Computed values

In2ScRbCl6 (R3), neutral Rb-site vacancy (V(Rb)), 40-atom cell | DFT-LDA | net spin moment of the cell: 1 μB | largest spin moment on one atom: 0.513 μB
NiSr4O6 (R-3c), Se-on-O substitution (Se(O)), 8.33% Se | BEEF-vdW (remark: doubtful: the moment doesn't fit the electron count, so bands are partly filled on this k-mesh) | net spin moment of the cell: 0.665 μB | largest spin moment on one atom: 0.265 μB
Cd7SSe2Te4 (Cm), Mn-on-Cd substitution (Mn(Cd)) (site 4 of 7), 1 in 14 | r2SCAN meta-GGA | net spin moment of the cell: 5 μB | largest spin moment on one atom: 4.446 μB
ZnNi7 (Fm-3m), Pt-on-Ni substitution (Pt(Ni)) (next to 12 Ni), 1 in 28 | DFT (PBEsol) (remark: doubtful) | net spin moment of the cell: 13.09 μB
B20 RuGe (P213), Sn substituting for Ru, 1 in 16 | SCAN+rVV10 | net spin moment of the cell: 2 μB | largest spin moment on one atom: 0.335 μB
tetragonal SrTiO3 (I4/mcm), Au substituting for Ti, 1 in 8 | WC (remark: doubtful) | net spin moment of the cell: 0.070 μB | largest spin moment on one atom: 0.027 μB
GaZn2NO2 (Cmc2_1), Cd-on-Ga substitution (Cd(Ga)), 1 in 6 | r2SCAN+rVV10 | net spin moment of the cell: 1 μB | largest spin moment on one atom: 0.315 μB
TiGaF5 (C2/c), neutral Ga-on-Ti antisite, 28-atom cell | WC | net spin moment of the cell: 0.999 μB | largest spin moment on one atom: 0.360 μB
CuThKS3 (Cmcm), neutral Cu-site vacancy (V(Cu)), 36-atom cell | r2SCAN meta-GGA | net spin moment of the cell: 1 μB | largest spin moment on one atom: 0.154 μB
NaKS (P4/nmm), neutral K-site vacancy (V(K)), 24-atom cell | r2SCAN meta-GGA | net spin moment of the cell: 1 μB | largest spin moment on one atom: 0.140 μB
In7As3Sb4 (R3m), Sn-on-Sb substitution (Sn(Sb)) (site 4 of 4), 8.33% Sn | HSE06 hybrid DFT (remark: doubtful) | net spin moment of the cell: 0.496 μB | largest spin moment on one atom: 0.042 μB
monoclinic Ga2O3, Ta-on-Ga substitution (Ta(Ga)) (4-fold site), 1 in 16 | DFT-LDA (remark: doubtful: the moment doesn't fit the electron count, so bands are partly filled on this k-mesh) | net spin moment of the cell: 0.875 μB | largest spin moment on one atom: 0.552 μB
TiNaKF6 (P312), neutral F-site vacancy (V(F)), 27-atom cell | DFT (PBEsol) | net spin moment of the cell: 1 μB | largest spin moment on one atom: 0.408 μB
Rb2Li4SbBi (Pmm2), neutral Li on the Sb site (Li(Sb)), 32-atom cell | DFT (PBEsol) (remark: doubtful: the moment doesn't fit the electron count, so bands are partly filled on this k-mesh) | net spin moment of the cell: 1.751 μB | largest spin moment on one atom: 0.033 μB
CaCoC2O6 (R-3), N substituting for O, 1 in 24 | r2SCAN+rVV10 | net spin moment of the cell: 13 μB | largest spin moment on one atom: 2.784 μB
Al4Ga3P6As (R3m), Ge-on-Ga substitution (Ge(Ga)) (next to 4 P), 1 in 9 | WC (remark: doubtful) | net spin moment of the cell: 0.001 μB | largest spin moment on one atom: 0.000 μB
orthorhombic CuGeO3, Pd-on-Ge substitution (Pd(Ge)), 25% Pd | r2SCAN+rVV10 (remark: not the ground state; doubtful) | net spin moment of the cell: 4 μB
NpAsSe (P4/nmm), neutral Np-site vacancy (V(Np)), 24-atom cell | HSE06 hybrid DFT | net spin moment of the cell: 24.66 μB | largest spin moment on one atom: 3.518 μB
AgYS2 (P2_12_12_1), Zr-on-Y substitution (Zr(Y)), 25% Zr | DFT (PBEsol) (remark: doubtful) | net spin moment of the cell: 0.274 μB | largest spin moment on one atom: 0.118 μB
Ba2CN2I2 (C2/m), neutral Ba-site vacancy (V(Ba)), 28-atom cell | DFT (PBEsol) (remark: doubtful: the moment doesn't fit the electron count, so bands are partly filled on this k-mesh) | net spin moment of the cell: 1.603 μB | largest spin moment on one atom: 0.425 μB
Al2GaIn3P6 (Pm), neutral P-site vacancy (V(P)) (site 2 of 6), 24-atom cell | r2SCAN meta-GGA (remark: doubtful) | net spin moment of the cell: 0.334 μB | largest spin moment on one atom: 0.050 μB
NiWO4 (P2/c), C substituting for O (next to 2 Ni and 1 W), 1 in 16 | r2SCAN+rVV10 (remark: not the ground state) | net spin moment of the cell: 8 μB | largest spin moment on one atom: 1.693 μB
TaLa2NaO6 (R3), neutral Na on the La site (Na(La)) (site 1 of 2), 30-atom cell | DFT (PBEsol) | net spin moment of the cell: 2 μB
SnZnAg2S3Te (P1), P-on-Te substitution (P(Te)), 1 in 4 | DFT (PBEsol) (remark: doubtful) | net spin moment of the cell: 0.108 μB | largest spin moment on one atom: 0.022 μB
ordered In0.25Al0.75As (I2_12_12_1), neutral As-site vacancy (V(As)) (next to 3 Al and 1 In), 32-atom cell | r2SCAN meta-GGA (remark: doubtful) | net spin moment of the cell: 0.333 μB | largest spin moment on one atom: 0.048 μB
VMnMgP2O8F2 (P-1), neutral O-site vacancy (v(O)) (site 3 of 4), 30-atom cell | r2SCAN meta-GGA | net spin moment of the cell: 12 μB | largest spin moment on one atom: 3.996 μB
SrRuO3 (I4/mcm), In substituting for Sr, 1 in 8 | HISS | net spin moment of the cell: 15 μB | largest spin moment on one atom: 1.269 μB
MgCdZnS3 (Cm), neutral Mg vacancy, 36-atom cell | r2SCAN meta-GGA | net spin moment of the cell: 2 μB | largest spin moment on one atom: 0.316 μB
ScSCl (Pmmn), Sn-on-Sc substitution (Sn(Sc)), 1 in 8 | vdW-DF-cx (remark: doubtful) | net spin moment of the cell: 0.342 μB | largest spin moment on one atom: 0.078 μB
SnHf3O8 (C2/m), neutral Hf-site vacancy (V(Hf)) (site 1 of 2), 36-atom cell | PBEsol+SOC | net spin moment of the cell: 3.998 μB | largest spin moment on one atom: 0.616 μB | largest orbital moment on one atom, in size: 0.002 μB
V4O9N (P1), close pair | OFR2 | net spin moment of the cell: 2 μB | largest spin moment on one atom: 1.140 μB
CaRbH2F (P4/mmm), Ba-on-Rb substitution (Ba(Rb)), 1 in 6 | r2SCAN meta-GGA (remark: doubtful) | net spin moment of the cell: 0.331 μB | largest spin moment on one atom: 0.012 μB